First-principles data

Within r2SCAN+rVV10, Bi_4 supported on the 0.5 ML (2×1) phase of O chemisorbed in the threefold hollows of W(110) (lowest flat-lying form) (remark: the flat form isn't level) is found to have a shortest Bi-Bi distance within the cluster of 3.03 Å, a shortest distance to a surface O atom of 2.25 Å, a net Bader charge on the cluster of 0.51 e, a net Hirshfeld spin moment on the cluster of 0.0 μB and an adhesion energy against the free cluster frozen in this shape (positive if bound) of 6.30 eV.